Calculated properties

Calculations on Co dissolved in TaN (P-62m) (chemical-potential range limited by precipitation of the pure elements or by vacancies forming spontaneously, without other compounds as competing phases) with r2SCAN (remark: this method missed its lab check; may not be converged with the cell's size; this route is in doubt) yield an equilibrium Ea for Ta-vacancy-assisted diffusion from the ground-state site, Ta-rich of 6.56 eV and a Q (V_Ta mechanism, equilibrium, N-rich, from the most stable site) of 3.86 eV.